1. bulk GaF3 (R-3c), etch reaction GaF3(s) + H2(g) → GaHF2(g) + HF(g): r2SCAN+rVV10 energy of the overall reaction per atom removed 3.24 eV
2. amorphous ZrF4, reaction Zr* + 4 F* + 3 H2(g) → Zr vacancy + ZrH3F(g) + 3 HF(g) at a top Zr atom (originally bonded to 6 F), 1.39 nm² cell: HSE06-D3(BJ)//r2SCAN+rVV10 (remark: r2SCAN+rVV10 missed its lab check on which materials etch; one site of one small amorphous model) energy of the overall reaction per atom removed 9.28 eV
3. six-coordinated surface site of ScF3(100), reaction Sc* + 3 F* + CO(g) → Sc vacancy + ScF3(CO)(g) at a top Sc atom (originally bonded to 6 F), 1.62 nm² cell: RPBE//r2SCAN+rVV10 (remark: not checked against measurements; includes a rearrangement of the surface; the vacancy's form may be peculiar to r2SCAN+rVV10) energy of the overall reaction per atom removed 3.75 eV
4. α-AlF3(01-12) at the pentacoordinated surface site, reaction Al* + 3 F* + 2 N2H4(g) → Al vacancy + AlF3(N2H4)2(g) at a top Al atom (originally bonded to 5 F), 1.92 nm² cell: ωB97M-V//r2SCAN+rVV10 (remark: not checked against measurements) energy of the overall reaction per atom removed 2.61 eV
5. fluorinated monoclinic ZrO2(-111), with 18.0 F per nm², reaction Zr* + 4 F* + 4 Sn(acac)2(g) → Zr vacancy + Zr(acac)4(g) + 4 SnF(acac)(g) at a top Zr atom (originally bonded to 6 F; already out on the surface, 6.4 Å from its lattice site), in a rebuilt form of the surface, 1.33 nm² cell: HSE06-D3(BJ)//r2SCAN+rVV10 (remark: r2SCAN+rVV10 missed its lab check on which materials etch; the surface has many rebuilt forms, and lower ones may exist; the surface is metastable, as it has a lower form) energy of the overall reaction per atom removed 1.72 eV